Relaxed structures from a DFT study of a neutral In atom on Si's site in clean Si(001)-2×1, strained by +1.5% in its plane

They can include metastable forms and reference structures, such as a clean host or a free molecule. Learned potentials proposed many of the starting structures, and made any amorphous part.

A slab (H32InSi223, net moment 1 μB), relaxed in r2SCAN+rVV10 with the first 64 atoms held:
256
Lattice="15.6054 0 0 0 15.6054 0 0 0 30" pbc="T T F"
H 1.144 1.951 6
H 2.758 1.951 6
H 5.045 1.951 6
H 6.659 1.951 6
H 8.946 1.951 6
H 10.56 1.951 6
H 12.848 1.951 6
H 14.462 1.951 6
H 1.144 5.852 6
H 2.758 5.852 6
H 5.045 5.852 6
H 6.659 5.852 6
H 8.946 5.852 6
H 10.56 5.852 6
H 12.848 5.852 6
H 14.462 5.852 6
H 1.144 9.753 6
H 2.758 9.753 6
H 5.045 9.753 6
H 6.659 9.753 6
H 8.946 9.753 6
H 10.56 9.753 6
H 12.848 9.753 6
H 14.462 9.753 6
H 1.144 13.655 6
H 2.758 13.655 6
H 5.045 13.655 6
H 6.659 13.655 6
H 8.946 13.655 6
H 10.56 13.655 6
H 12.848 13.655 6
H 14.462 13.655 6
Si 0 1.951 6.955
Si 3.901 1.951 6.955
Si 7.803 1.951 6.955
Si 11.704 1.951 6.955
Si 0 5.852 6.955
Si 3.901 5.852 6.955
Si 7.803 5.852 6.955
Si 11.704 5.852 6.955
Si 0 9.753 6.955
Si 3.901 9.753 6.955
Si 7.803 9.753 6.955
Si 11.704 9.753 6.955
Si 0 13.655 6.955
Si 3.901 13.655 6.955
Si 7.803 13.655 6.955
Si 11.704 13.655 6.955
Si 0 0 8.3
Si 3.901 0 8.3
Si 7.803 0 8.3
Si 11.704 0 8.3
Si 0 3.901 8.3
Si 3.901 3.901 8.3
Si 7.803 3.901 8.3
Si 11.704 3.901 8.3
Si 0 7.803 8.3
Si 3.901 7.803 8.3
Si 7.803 7.803 8.3
Si 11.704 7.803 8.3
Si 0 11.704 8.3
Si 3.901 11.704 8.3
Si 7.803 11.704 8.3
Si 11.704 11.704 8.3
Si 1.951 0.001 9.64
Si 5.851 0.001 9.648
Si 9.755 -0.001 9.64
Si 13.655 0 9.648
Si 1.951 3.902 9.64
Si 5.842 3.89 9.636
Si 9.762 3.891 9.631
Si 13.654 3.902 9.649
Si 1.951 7.803 9.642
Si 9.75 7.802 9.648
Si 13.654 7.803 9.65
Si 1.951 11.704 9.64
Si 5.841 11.717 9.635
Si 9.761 11.714 9.632
Si 13.654 11.703 9.649
Si 5.855 7.803 9.654
Si 5.855 1.949 10.998
Si 9.756 1.948 10.985
Si 1.953 1.951 10.982
Si 13.658 1.951 10.995
Si 5.843 5.83 10.978
Si 9.76 5.832 10.971
Si 1.951 5.851 10.983
Si 13.653 5.852 10.999
Si 1.951 9.755 10.983
Si 5.843 9.778 10.977
Si 9.76 9.771 10.973
Si 13.653 9.754 10.999
Si 1.953 13.655 10.982
Si 5.855 13.658 10.998
Si 9.756 13.657 10.985
Si 13.657 13.655 10.996
Si 7.814 1.922 12.339
Si 0.011 1.951 12.334
Si 3.895 1.951 12.334
Si 11.701 1.95 12.335
Si 7.803 5.71 12.263
Si 0.009 5.853 12.335
Si 3.894 5.851 12.335
Si 11.695 5.854 12.341
Si 0.008 9.753 12.335
Si 3.893 9.757 12.335
Si 11.695 9.753 12.342
Si 7.801 9.897 12.264
Si 0.011 13.655 12.334
Si 3.895 13.657 12.334
Si 7.814 13.684 12.339
Si 11.7 13.656 12.335
Si 0.013 0 13.68
Si 3.889 0.001 13.679
Si 7.817 0 13.687
Si 11.694 0 13.68
Si 0.021 3.901 13.679
Si 3.895 3.901 13.68
Si 7.825 3.854 13.673
Si 11.703 3.9 13.681
Si 0.012 7.803 13.682
Si 3.835 7.804 13.684
In 7.835 7.802 13.696
Si 11.74 7.803 13.697
Si 0.02 11.705 13.679
Si 3.895 11.707 13.68
Si 11.703 11.706 13.682
Si 7.826 11.751 13.674
Si 5.85 0.001 15
Si 13.655 0.001 14.999
Si 5.861 3.9 14.994
Si 13.668 3.901 14.999
Si 13.681 7.803 15.001
Si 5.861 11.707 14.995
Si 13.667 11.706 15
Si 1.951 0.001 15.052
Si 9.758 0.001 15.055
Si 1.959 3.901 15.052
Si 9.767 3.904 15.051
Si 1.921 7.804 15.053
Si 5.694 7.804 15.076
Si 9.903 7.805 15.147
Si 1.958 11.707 15.052
Si 9.767 11.702 15.052
Si 5.857 1.952 16.332
Si 13.663 1.951 16.332
Si 5.844 5.841 16.347
Si 13.667 5.85 16.335
Si 5.843 9.766 16.347
Si 13.667 9.756 16.335
Si 5.857 13.655 16.332
Si 13.663 13.656 16.333
Si 1.957 1.951 16.409
Si 9.765 1.953 16.409
Si 9.798 5.84 16.436
Si 1.958 5.851 16.41
Si 1.958 9.757 16.41
Si 9.799 9.768 16.438
Si 1.956 13.657 16.41
Si 9.765 13.653 16.409
Si 3.948 1.951 17.717
Si 7.771 1.953 17.711
Si 11.756 1.952 17.719
Si 15.572 1.95 17.716
Si 3.938 5.836 17.733
Si 11.773 5.83 17.741
Si 7.777 5.86 17.704
Si 15.575 5.85 17.718
Si 7.777 9.748 17.704
Si 3.938 9.771 17.734
Si 11.775 9.777 17.743
Si 15.574 9.759 17.718
Si 3.947 13.656 17.717
Si 7.771 13.655 17.711
Si 11.756 13.656 17.72
Si 15.572 13.659 17.717
Si 7.73 3.907 19.048
Si 7.73 11.701 19.048
Si 3.994 0.001 19.058
Si 7.78 0.001 19.057
Si 11.801 0.001 19.059
Si 15.581 0.002 19.065
Si 3.936 3.89 19.077
Si 11.761 3.888 19.083
Si 15.529 3.899 19.061
Si 3.999 7.803 19.054
Si 7.783 7.804 19.057
Si 11.805 7.803 19.057
Si 15.584 7.804 19.061
Si 3.936 11.717 19.076
Si 11.763 11.719 19.084
Si 15.53 11.71 19.061
Si 1.994 0.001 20.279
Si 9.798 0.001 20.275
Si 1.918 3.896 20.286
Si 9.729 3.901 20.274
Si 1.997 7.804 20.275
Si 9.802 7.803 20.272
Si 1.919 11.712 20.286
Si 9.729 11.705 20.274
Si 5.893 0.002 20.522
Si 13.696 0.002 20.532
Si 5.837 3.903 20.522
Si 13.644 3.894 20.541
Si 5.895 7.804 20.521
Si 13.697 7.804 20.528
Si 5.836 11.705 20.522
Si 13.645 11.715 20.543
Si 1.958 1.947 21.6
Si 9.762 1.951 21.59
Si 1.962 5.853 21.591
Si 9.765 5.852 21.587
Si 1.962 9.756 21.59
Si 9.767 9.753 21.587
Si 1.958 13.661 21.6
Si 9.764 13.655 21.589
Si 13.669 1.947 21.931
Si 5.867 1.953 21.914
Si 5.866 5.854 21.914
Si 13.668 5.853 21.922
Si 5.865 9.754 21.913
Si 13.669 9.755 21.921
Si 5.867 13.656 21.914
Si 13.671 13.663 21.932
Si 3.797 1.853 23.129
Si 11.59 1.851 23.133
Si 0.133 2.051 23.146
Si 7.936 2.056 23.131
Si 0.135 5.752 23.135
Si 7.938 5.751 23.127
Si 3.795 5.956 23.128
Si 11.592 5.958 23.13
Si 3.794 9.653 23.128
Si 11.594 9.653 23.13
Si 0.136 9.856 23.135
Si 7.937 9.858 23.127
Si 0.134 13.558 23.147
Si 7.936 13.555 23.13
Si 3.796 13.755 23.13
Si 11.592 13.76 23.133
Si 1.016 0.002 23.874
Si 8.811 0.003 23.858
Si 2.918 3.905 23.86
Si 10.713 3.905 23.859
Si 1.018 7.804 23.862
Si 8.815 7.805 23.856
Si 2.917 11.704 23.861
Si 10.715 11.705 23.858
Si 3.247 0.002 24.536
Si 11.036 0.002 24.544
Si 0.693 3.905 24.547
Si 8.487 3.905 24.545
Si 3.244 7.804 24.542
Si 11.04 7.806 24.544
Si 0.692 11.703 24.548
Si 8.489 11.706 24.54

A slab (H32InSi223, net moment 1 μB), relaxed in r2SCAN+rVV10 with the first 64 atoms held:
256
Lattice="15.6054 0 0 0 15.6054 0 0 0 30" pbc="T T F"
H 1.144 1.951 6
H 2.758 1.951 6
H 5.045 1.951 6
H 6.659 1.951 6
H 8.946 1.951 6
H 10.56 1.951 6
H 12.848 1.951 6
H 14.462 1.951 6
H 1.144 5.852 6
H 2.758 5.852 6
H 5.045 5.852 6
H 6.659 5.852 6
H 8.946 5.852 6
H 10.56 5.852 6
H 12.848 5.852 6
H 14.462 5.852 6
H 1.144 9.753 6
H 2.758 9.753 6
H 5.045 9.753 6
H 6.659 9.753 6
H 8.946 9.753 6
H 10.56 9.753 6
H 12.848 9.753 6
H 14.462 9.753 6
H 1.144 13.655 6
H 2.758 13.655 6
H 5.045 13.655 6
H 6.659 13.655 6
H 8.946 13.655 6
H 10.56 13.655 6
H 12.848 13.655 6
H 14.462 13.655 6
Si 0 1.951 6.955
Si 3.901 1.951 6.955
Si 7.803 1.951 6.955
Si 11.704 1.951 6.955
Si 0 5.852 6.955
Si 3.901 5.852 6.955
Si 7.803 5.852 6.955
Si 11.704 5.852 6.955
Si 0 9.753 6.955
Si 3.901 9.753 6.955
Si 7.803 9.753 6.955
Si 11.704 9.753 6.955
Si 0 13.655 6.955
Si 3.901 13.655 6.955
Si 7.803 13.655 6.955
Si 11.704 13.655 6.955
Si 0 0 8.3
Si 3.901 0 8.3
Si 7.803 0 8.3
Si 11.704 0 8.3
Si 0 3.901 8.3
Si 3.901 3.901 8.3
Si 7.803 3.901 8.3
Si 11.704 3.901 8.3
Si 0 7.803 8.3
Si 3.901 7.803 8.3
Si 7.803 7.803 8.3
Si 11.704 7.803 8.3
Si 0 11.704 8.3
Si 3.901 11.704 8.3
Si 7.803 11.704 8.3
Si 11.704 11.704 8.3
Si 1.951 0.001 9.64
Si 5.851 0.001 9.648
Si 9.755 -0.001 9.64
Si 13.655 0 9.648
Si 1.952 3.902 9.64
Si 5.842 3.89 9.635
Si 9.763 3.891 9.631
Si 13.654 3.902 9.649
Si 1.951 7.803 9.642
Si 9.749 7.802 9.648
Si 13.654 7.803 9.65
Si 1.951 11.705 9.64
Si 5.842 11.717 9.635
Si 9.762 11.713 9.632
Si 13.654 11.703 9.649
Si 5.855 7.803 9.653
Si 5.855 1.949 10.998
Si 9.756 1.948 10.985
Si 1.953 1.951 10.982
Si 13.658 1.951 10.996
Si 5.843 5.83 10.978
Si 9.76 5.832 10.971
Si 1.951 5.852 10.984
Si 13.653 5.852 10.999
Si 1.951 9.755 10.983
Si 5.842 9.778 10.977
Si 9.76 9.771 10.973
Si 13.653 9.754 11
Si 1.953 13.656 10.982
Si 5.855 13.658 10.998
Si 9.756 13.657 10.985
Si 13.658 13.655 10.996
Si 7.815 1.922 12.339
Si 11.701 1.95 12.335
Si 0.012 1.951 12.334
Si 3.895 1.95 12.334
Si 7.801 5.711 12.264
Si 0.009 5.853 12.335
Si 3.894 5.851 12.335
Si 11.695 5.855 12.341
Si 0.008 9.754 12.335
Si 3.893 9.757 12.335
Si 11.694 9.752 12.342
Si 7.799 9.897 12.265
Si 0.011 13.655 12.334
Si 3.895 13.658 12.334
Si 7.814 13.683 12.339
Si 11.701 13.656 12.335
Si 0.021 0 13.679
Si 3.897 0.001 13.681
Si 7.825 0 13.686
Si 11.702 0.001 13.681
Si 0.013 3.901 13.68
Si 3.887 3.901 13.679
Si 7.818 3.854 13.674
Si 11.695 3.9 13.68
Si 0.021 7.803 13.681
Si 3.845 7.804 13.685
In 7.849 7.802 13.697
Si 11.748 7.803 13.698
Si 0.013 11.705 13.68
Si 3.887 11.708 13.678
Si 11.695 11.706 13.68
Si 7.818 11.752 13.675
Si 5.861 0.001 15.001
Si 13.667 0.001 14.999
Si 5.85 3.9 14.994
Si 13.657 3.901 14.999
Si 13.693 7.804 15.001
Si 5.849 11.708 14.995
Si 13.656 11.706 15
Si 1.96 0.001 15.052
Si 9.767 0.001 15.056
Si 1.951 3.901 15.052
Si 9.759 3.905 15.052
Si 1.93 7.804 15.054
Si 5.706 7.806 15.075
Si 1.95 11.707 15.052
Si 9.759 11.702 15.052
Si 9.915 7.804 15.151
Si 5.857 1.953 16.332
Si 13.663 1.951 16.332
Si 5.844 5.841 16.346
Si 13.667 5.85 16.335
Si 5.844 9.768 16.347
Si 13.667 9.757 16.336
Si 5.857 13.655 16.333
Si 13.663 13.656 16.333
Si 1.957 1.951 16.41
Si 9.766 1.954 16.409
Si 9.799 5.839 16.438
Si 1.958 5.85 16.41
Si 1.958 9.757 16.41
Si 9.8 9.768 16.439
Si 1.957 13.657 16.409
Si 9.766 13.653 16.409
Si 3.948 1.95 17.717
Si 7.772 1.955 17.711
Si 11.757 1.95 17.72
Si 15.573 1.952 17.717
Si 3.939 5.837 17.733
Si 11.775 5.832 17.743
Si 15.574 5.848 17.718
Si 7.777 5.858 17.704
Si 7.777 9.75 17.704
Si 3.938 9.77 17.734
Si 11.774 9.777 17.744
Si 15.575 9.76 17.718
Si 3.947 13.658 17.717
Si 7.772 13.653 17.712
Si 11.757 13.658 17.72
Si 15.572 13.657 17.716
Si 3.942 0.001 19.064
Si 7.729 0.001 19.052
Si 11.748 0.001 19.065
Si 15.528 0.001 19.058
Si 3.989 3.89 19.072
Si 7.783 3.907 19.054
Si 11.815 3.888 19.079
Si 15.582 3.899 19.067
Si 3.947 7.803 19.059
Si 7.731 7.804 19.05
Si 11.753 7.804 19.063
Si 15.532 7.804 19.054
Si 3.99 11.718 19.072
Si 7.784 11.701 19.055
Si 11.817 11.72 19.08
Si 15.584 11.71 19.067
Si 1.923 0.002 20.278
Si 9.727 0.001 20.274
Si 1.99 3.898 20.288
Si 9.801 3.902 20.275
Si 1.927 7.804 20.273
Si 9.731 7.803 20.271
Si 1.991 11.712 20.288
Si 9.801 11.706 20.276
Si 5.835 0.001 20.523
Si 13.637 0.001 20.531
Si 5.897 3.903 20.523
Si 13.705 3.894 20.543
Si 5.837 7.804 20.52
Si 13.638 7.804 20.528
Si 5.897 11.705 20.523
Si 13.705 11.715 20.543
Si 1.958 1.946 21.6
Si 9.764 1.952 21.59
Si 1.96 5.856 21.591
Si 9.766 5.854 21.587
Si 1.962 9.753 21.591
Si 9.766 9.753 21.587
Si 1.96 13.663 21.601
Si 9.764 13.656 21.59
Si 13.67 1.945 21.932
Si 5.869 1.952 21.915
Si 5.867 5.854 21.914
Si 13.669 5.854 21.922
Si 5.867 9.753 21.914
Si 13.67 9.754 21.922
Si 5.869 13.655 21.915
Si 13.671 13.663 21.932
Si 0.134 1.849 23.147
Si 7.938 1.849 23.132
Si 3.797 2.052 23.129
Si 11.591 2.055 23.133
Si 3.794 5.753 23.127
Si 11.593 5.753 23.129
Si 0.135 5.96 23.136
Si 7.938 5.957 23.128
Si 0.136 9.65 23.135
Si 7.938 9.651 23.128
Si 3.794 9.853 23.126
Si 11.594 9.856 23.13
Si 3.798 13.552 23.131
Si 11.592 13.557 23.133
Si 0.135 13.761 23.147
Si 7.937 13.759 23.132
Si 2.929 -0.001 23.864
Si 10.712 0.003 23.861
Si 1.013 3.906 23.862
Si 8.815 3.904 23.857
Si 2.914 7.803 23.86
Si 10.713 7.805 23.858
Si 1.017 11.704 23.861
Si 8.813 11.704 23.856
Si 0.705 0.002 24.547
Si 8.487 0.002 24.546
Si 3.24 3.903 24.534
Si 11.04 3.905 24.544
Si 8.487 7.804 24.546
Si 3.242 11.702 24.539
Si 11.038 11.705 24.54
Si 0.689 7.805 24.554

A slab (H32InSi223, net moment 1 μB), relaxed in r2SCAN+rVV10 with the first 64 atoms held:
256
Lattice="15.6054 0 0 0 15.6054 0 0 0 32.5" pbc="T T F"
H 1.144 1.951 6
H 2.758 1.951 6
H 5.045 1.951 6
H 6.659 1.951 6
H 8.946 1.951 6
H 10.56 1.951 6
H 12.848 1.951 6
H 14.462 1.951 6
H 1.144 5.852 6
H 2.758 5.852 6
H 5.045 5.852 6
H 6.659 5.852 6
H 8.946 5.852 6
H 10.56 5.852 6
H 12.848 5.852 6
H 14.462 5.852 6
H 1.144 9.753 6
H 2.758 9.753 6
H 5.045 9.753 6
H 6.659 9.753 6
H 8.946 9.753 6
H 10.56 9.753 6
H 12.848 9.753 6
H 14.462 9.753 6
H 1.144 13.655 6
H 2.758 13.655 6
H 5.045 13.655 6
H 6.659 13.655 6
H 8.946 13.655 6
H 10.56 13.655 6
H 12.848 13.655 6
H 14.462 13.655 6
Si 0 1.951 6.955
Si 3.901 1.951 6.955
Si 7.803 1.951 6.955
Si 11.704 1.951 6.955
Si 0 5.852 6.955
Si 3.901 5.852 6.955
Si 7.803 5.852 6.955
Si 11.704 5.852 6.955
Si 0 9.753 6.955
Si 3.901 9.753 6.955
Si 7.803 9.753 6.955
Si 11.704 9.753 6.955
Si 0 13.655 6.955
Si 3.901 13.655 6.955
Si 7.803 13.655 6.955
Si 11.704 13.655 6.955
Si 0 0 8.3
Si 3.901 0 8.3
Si 7.803 0 8.3
Si 11.704 0 8.3
Si 0 3.901 8.3
Si 3.901 3.901 8.3
Si 7.803 3.901 8.3
Si 11.704 3.901 8.3
Si 0 7.803 8.3
Si 3.901 7.803 8.3
Si 7.803 7.803 8.3
Si 11.704 7.803 8.3
Si 0 11.704 8.3
Si 3.901 11.704 8.3
Si 7.803 11.704 8.3
Si 11.704 11.704 8.3
Si 1.951 0 9.64
Si 5.852 0 9.646
Si 9.754 0 9.639
Si 13.655 0 9.647
Si 1.951 3.901 9.64
Si 5.852 3.902 9.646
Si 9.753 3.902 9.638
Si 13.654 3.902 9.646
Si 1.951 7.803 9.639
Si 5.852 7.803 9.646
Si 9.754 7.803 9.638
Si 13.654 7.803 9.646
Si 1.951 11.704 9.64
Si 5.852 11.703 9.646
Si 9.753 11.704 9.638
Si 13.654 11.703 9.646
Si 1.951 1.951 10.981
Si 5.853 1.952 10.992
Si 9.753 1.951 10.978
Si 13.653 1.952 10.992
Si 1.951 5.853 10.979
Si 5.853 5.853 10.992
Si 9.753 5.852 10.978
Si 13.654 5.853 10.992
Si 1.951 9.753 10.979
Si 5.853 9.753 10.992
Si 9.753 9.753 10.978
Si 13.654 9.753 10.992
Si 1.951 13.654 10.981
Si 5.853 13.654 10.992
Si 9.753 13.654 10.978
Si 13.653 13.653 10.992
Si 0.006 1.953 12.329
Si 3.896 1.952 12.329
Si 7.812 1.952 12.329
Si 11.695 1.953 12.329
Si 0.007 5.854 12.328
Si 3.895 5.853 12.329
Si 7.812 5.853 12.329
Si 11.694 5.853 12.329
Si 0.007 9.751 12.328
Si 3.895 9.753 12.329
Si 7.812 9.752 12.329
Si 11.695 9.753 12.329
Si 0.006 13.652 12.329
Si 3.896 13.654 12.329
Si 7.812 13.653 12.329
Si 11.695 13.653 12.329
Si 0.003 0 13.668
Si 3.892 0 13.671
Si 7.813 0 13.671
Si 11.686 0 13.67
Si 0.014 3.905 13.673
Si 3.895 3.903 13.674
Si 7.82 3.903 13.673
Si 11.694 3.904 13.674
Si 0.006 7.802 13.674
Si 3.888 7.803 13.673
Si 7.812 7.802 13.675
Si 11.686 7.803 13.673
Si 0.014 11.7 13.673
Si 3.895 11.703 13.674
Si 7.82 11.702 13.673
Si 11.694 11.702 13.674
Si 1.946 0 15.027
Si 5.854 0 14.993
Si 9.75 0 15.042
Si 13.645 0 14.988
Si 1.955 3.905 15.04
Si 5.86 3.904 14.991
Si 9.757 3.904 15.046
Si 13.657 3.906 14.991
Si 1.947 7.803 15.04
Si 5.849 7.803 14.994
Si 9.749 7.803 15.048
Si 13.645 7.803 14.991
Si 1.955 11.701 15.04
Si 5.86 11.701 14.991
Si 9.757 11.701 15.046
Si 13.657 11.699 14.991
Si 5.86 1.954 16.323
Si 13.652 1.953 16.318
Si 5.855 5.853 16.328
Si 13.647 5.856 16.328
Si 13.647 9.749 16.329
Si 5.855 9.752 16.328
Si 5.86 13.651 16.323
Si 13.652 13.652 16.318
Si 1.95 1.947 16.382
Si 9.754 1.951 16.397
Si 1.952 5.855 16.398
Si 9.751 5.854 16.406
Si 1.952 9.75 16.398
Si 9.751 9.751 16.406
Si 1.95 13.659 16.382
Si 9.754 13.654 16.397
Si 3.937 1.947 17.686
Si 15.568 1.946 17.689
Si 7.77 1.957 17.711
Si 11.743 1.956 17.703
Si 3.943 5.854 17.706
Si 7.763 5.857 17.717
Si 11.737 5.857 17.719
Si 15.564 5.854 17.699
Si 7.763 9.749 17.717
Si 11.737 9.747 17.719
Si 3.943 9.751 17.706
Si 15.564 9.752 17.699
Si 7.77 13.649 17.711
Si 11.743 13.648 17.703
Si 3.937 13.658 17.686
Si 15.568 13.661 17.689
Si 3.983 0 19.029
Si 7.773 0 19.047
Si 11.795 0 19.033
Si 15.576 0 19.039
Si 3.927 3.89 19.03
Si 15.528 3.894 19.026
Si 15.57 7.803 19.046
Si 3.926 11.715 19.031
Si 15.527 11.712 19.026
Si 7.73 3.908 19.062
Si 11.733 3.903 19.058
Si 3.993 7.803 19.057
Si 7.768 7.803 19.072
Si 11.765 7.802 19.077
Si 7.73 11.698 19.062
Si 11.733 11.702 19.058
Si 9.798 -0.001 20.248
Si 1.987 0 20.254
Si 1.915 3.897 20.252
Si 9.73 3.919 20.303
Si 1.983 7.803 20.261
Si 9.766 7.802 20.323
Si 1.915 11.709 20.253
Si 9.73 11.686 20.303
Si 5.874 0 20.497
Si 13.689 0 20.501
Si 5.806 3.887 20.491
Si 13.64 3.887 20.49
Si 5.886 7.803 20.541
Si 13.683 7.803 20.512
Si 5.806 11.718 20.491
Si 13.64 11.718 20.49
Si 9.766 1.939 21.575
Si 1.95 1.95 21.569
Si 1.946 5.848 21.567
Si 1.946 9.759 21.567
Si 1.95 13.657 21.57
Si 9.766 13.665 21.575
Si 9.707 5.857 21.657
Si 9.707 9.747 21.657
Si 5.844 1.942 21.891
Si 13.661 1.947 21.894
Si 5.833 5.812 21.895
Si 13.679 5.83 21.876
Si 5.834 9.794 21.895
Si 13.678 9.776 21.876
Si 5.844 13.664 21.891
Si 13.661 13.659 21.894
Si 3.776 1.846 23.111
Si 11.596 1.834 23.113
Si 0.124 2.05 23.11
Si 7.922 2 23.095
Si 7.852 5.61 23.145
Si 0.126 5.738 23.11
Si 3.77 5.944 23.104
Si 11.641 5.903 23.123
Si 3.769 9.665 23.103
Si 11.64 9.704 23.122
Si 0.126 9.864 23.109
Si 7.852 9.995 23.145
Si 0.123 13.555 23.111
Si 7.922 13.604 23.095
Si 3.776 13.761 23.113
Si 11.596 13.772 23.114
Si 1.002 -0.001 23.841
Si 8.826 0 23.819
Si 2.89 3.895 23.841
Si 10.691 3.87 23.836
Si 0.993 7.801 23.83
Si 2.89 11.713 23.841
Si 10.69 11.738 23.837
In 8.534 7.802 24.229
Si 11.151 7.804 24.418
Si 3.226 0.001 24.529
Si 8.472 3.799 24.524
Si 0.667 3.894 24.532
Si 3.219 7.804 24.503
Si 0.666 11.71 24.532
Si 8.471 11.806 24.524
Si 11.052 0.001 24.554
